SnHfMoS6 in P3m1 by HSE06 (remark: doubtful: it includes the strain energy of another functional's geometry) -> heat of formation -0.82 eV per atom
PdZn2Au in P4/mmm by PET-MAD-S 1.6 (machine-learned potential) (remark: doubtful: it relaxed to a cell whose proportions differ from the given one's by over 8%) -> heat of formation -0.42 eV per atom
Rb2NaTa3S9 in P-3m1 by SevenNet-0 (machine-learned potential) (remark: without LO-TO splitting) -> highest Γ-point phonon frequency 375 1/cm
InAuCu4 in C2/m by r2SCAN -> average nearest-neighbor distance at the 12-coordinate Cu site 2.716 Å